1. Al4As3Sb [#115]: PBEsol median photon energy of the optical transitions 3.972 eV
2. Pb5MgSe6 [#155]: PBEsol median photon energy of the optical transitions 3.137 eV
3. Ba2SbAsO6 [#8]: PBEsol median photon energy of the optical transitions 4.361 eV, hole effective mass m_h* harmonically averaged over directions 0.911 m_e
4. MgPb3S3Se [R3m], +1.5% biaxial strain in the (0001) plane: PBEsol median photon energy of the optical transitions 3.099 eV, total energy per atom referenced to zero strain 2.822 meV atom⁻¹, average in-plane normal stress (+ tensile, − compressive) 1.262 GPa
5. CdZn3O4 [R-3m], +1% biaxial strain in the (0001) plane: r2SCAN median photon energy of the optical transitions 7.528 eV, total energy per atom referenced to zero strain 2.086 meV atom⁻¹, average in-plane normal stress (+ tensile, − compressive) 2.946 GPa
6. β-SnS, [010] axis strained uniaxially by -0.8%: r2SCAN+rVV10 median photon energy of the optical transitions 2.818 eV, total energy per atom referenced to zero strain 0.298 meV atom⁻¹, applied uniaxial stress (σ > 0 for tension) -0.446 GPa
7. CaNiF6 [R-3]: PBEsol median photon energy of the optical transitions 4.865 eV
8. CdTiO3 [Pnma], +1.6% uniaxial strain along [001]: r2SCAN median photon energy of the optical transitions 5.478 eV, total energy per atom referenced to zero strain 2.116 meV atom⁻¹, applied uniaxial stress (σ > 0 for tension) 4.043 GPa